Calculated properties

rev-vdW-DF2 gives SiF2 adsorbed on Si-terminated MnP-type RhSi(011) (axes b < a < c) a zero-point energy change on adsorption of 0.06 eV, a net Bader charge on the adsorbate of 0.39 e, a work function change on adsorption (one adsorbate per 1.58 nm²) of 0.21 eV and a highest harmonic wavenumber of the adsorbate of 842 cm-1.